Calculated properties

AlPt5Hf in #123 was studied in r²SCAN, where its magnetic moment equals 0.0 Bohr magnetons per atom. Sn3Ag5Sr2 in #72 was studied in r²SCAN, where its magnetic moment equals 0.0 Bohr magnetons per atom. Y12O12C4N8TeSe in #10 was studied in r²SCANh, where its magnetic moment equals 0.0 Bohr magnetons per atom. Within r²SCAN+rVV10, CsCl-type strontia is found to have a magnetic moment of 0.0 Bohr magnetons per atom.